First-principles data

crystal & symmetry & system & theory & E$_{strain}$ [meV atom⁻¹] & stress along the uniaxial loading direction (positive for tension) [GPa] \\
\hline
Mg2BVO6 & R3 & -4.5% uniaxial strain along [11-20], other dimensions held & PET-MAD-S 1.6 (machine-learned potential) & 19.88 & -15.65 \\